Simulation summary

At the DFT-PBEsol level, the band of the antisymmetric Si-H stretch of SiH3 bonded to Ge (one mode per cell) at the reacting site after the step Si2H6(g) → SiH3* + SiH3* (at two bonded surface atoms (bare Si and bare Ge)) on Si(110) slab with H atoms on the remaining surface sites (cell area 1.3 nm²) (remark: the product may have lower forms) shows a harmonic frequency of 2141 1/cm.
According to r2SCAN+rVV10, the band of the Si-O stretch of OH bonded to Si (2 modes per cell) at the reacting site before the step Hf-O-H* + InMe3 → Hf-O-InMe2* + CH4 (earlier: HfCl4 binds at O-H and loses Cl as HCl, then H2O replaces the grafted group's Cl with OH, releasing HCl (three times)) on (101)-oriented alpha-cristobalite SiO2 with 4.9 Q3 Si-OH surface sites per nm² (cell area 1.6 nm²) (remark: such values missed their lab check in r2SCAN+rVV10) has an intensity-weighted mean harmonic frequency of 949 1/cm and a harmonic wavenumber ν̃ of the deuterated analogue (D instead of H) of 956 1/cm.
At the r2SCAN+rVV10 level, the band of the umbrella of CH3 bonded to C (mixed with the bend of CH bonded to two C and Ru; C-C stretch of CH bonded to two C and Ru; one mode per cell) at the reacting site after the step O-H* + Ru(EtCp)(dmpd) → O-Ru(EtCp)* + Hdmpd (dmpd = 2,4-dimethylpentadienyl) on hydroxylated m-HfO2(-111) with 2.3 terminal and 2.3 bridging OH groups per nm² (cell area 1.3 nm²) (remark: such values missed their lab check in r2SCAN+rVV10; the product may have lower forms) shows a harmonic frequency of 1386 1/cm.